Computed values

* BiRuLa2O6 in R3, P = 5 GPa: HSE06 total magnetic moment per atom 0.10 μB/atom
* CoNiGe in P3m1, at the lattice parameters of PdNiGe: WC total magnetic moment per atom 0.35 μB/atom
* KMnP in P4/nmm, -1.5% biaxial strain in the (001) plane: LDA (remark: not the ground state) total magnetic moment per atom 0.52 μB/atom
* MnCoAsCl in P3m1, at 4 GPa: PBE total magnetic moment per atom 0.63 μB/atom
* VSnTe4 in P-3m1: PBE+D3(BJ) total magnetic moment per atom 0.23 μB/atom
* VSnAs2Cl2 in P2/m, P = 1.5 GPa: LDA total magnetic moment per atom 0.07 μB/atom
* La2CoO4 in I4/mmm: TPSS total magnetic moment per atom 0.20 μB/atom
* NiPd in R-3m: LDA (remark: doubtful) total magnetic moment per atom 0.52 μB/atom
* Cs2CrS2 in Ibam: HSE06 total magnetic moment per atom 0.80 μB/atom
* FeMoAs2 in Pmn21, biaxial ε_∥ = -4.5%, (100) plane: PBEsol total magnetic moment per atom 0.49 μB/atom
* LiFe3F7 in C2/c: r²SCAN total magnetic moment per atom 0.00 μB/atom
* BaVSe3 in P63/mmc, FM: PBE total magnetic moment per atom 0.17 μB/atom